Calculated properties

Cs2Te [Pnma], (010) surface, 8.6 Å film | PBEsol | mean distance to the nearest neighbour 3.606 Å | distance between the film's outermost nuclei 6.955 Å | shortest distance between two atoms 3.555 Å
NaFeAs(100) [P4/nmm, No. 129], 5.9 Å film | PBE (remark: doubtful) | mean distance to the nearest neighbour 2.522 Å | distance between the film's outermost nuclei 4.875 Å | shortest distance between two atoms 2.272 Å
HfZr₂N₃(001) [Immm, No. 71], 9.6 Å film | PBEsol | mean distance to the nearest neighbour 2.190 Å | distance between the film's outermost nuclei 7.821 Å | shortest distance between two atoms 2.147 Å
Zr₆CN₅(010) [Cmmm, No. 65], 20.6 Å film | PBEsol | mean distance to the nearest neighbour 2.247 Å | distance between the film's outermost nuclei 18.37 Å | shortest distance between two atoms 2.126 Å
alpha-quartz GeO₂(0001) [P3₂21, No. 154], 7.6 Å film | PBEsol | mean distance to the nearest neighbour 1.759 Å | distance between the film's outermost nuclei 5.552 Å | shortest distance between two atoms 1.729 Å
AgO(101) [P4₂/mmc, No. 131], 8.3 Å film | PBEsol | mean distance to the nearest neighbour 2.046 Å | distance between the film's outermost nuclei 6.568 Å | shortest distance between two atoms 2.004 Å
B2 CoAl(110), 12.0 Å film | PBEsol | mean distance to the nearest neighbour 2.414 Å | distance between the film's outermost nuclei 10.20 Å | shortest distance between two atoms 2.370 Å
MgSb₂(010) [P2₁/m, No. 11], 6.0 Å film | PBEsol | mean distance to the nearest neighbour 2.874 Å | distance between the film's outermost nuclei 4.426 Å | shortest distance between two atoms 2.829 Å